{"compound": "loss of one H atom from adsorbed C₂H₆ to the Ru(101̄1) surface, leaving C₂H₅* and H*", "method": "rev-vdW-DF2", "C-H bond length in the transition state (breaking bond) [Å]": 1.54, "ν_imag of the transition state (magnitude, slab frozen) [cm-1]": 909, "q_ads(TS), net Bader charge [e]": -0.12, "ΔE_ZPE‡ for the forward reaction [eV]": -0.14}
{"compound": "the reaction CH2CHCCH* → CH2CHCC* + H* on Mo(111)", "method": "rev-vdW-DF2", "C-H bond length in the transition state (breaking bond) [Å]": 1.46, "ν_imag of the transition state (magnitude, slab frozen) [cm-1]": 920, "q_ads(TS), net Bader charge [e]": -1.85, "ΔE_ZPE‡ for the forward reaction [eV]": -0.12}